amorphous-phase InGaZnO4, O atom (bonded to 3 In and 1 Zn; 2.61 Å from the defect) at an O vacancy holding two H (charge +2; as one H on metal and a hydroxyl; the missing O was bonded to 3 In and 1 Zn; nearest metals Zn at 1.7 Å, In at 2.2 Å, In at 2.3 Å, In at 2.5 Å and Zn at 3.0 Å) by LAK on r2SCAN geometries (remark: such values missed their lab check; a learned potential made the glass) => ¹⁷O quadrupole coupling constant (C_Q) 1.32 MHz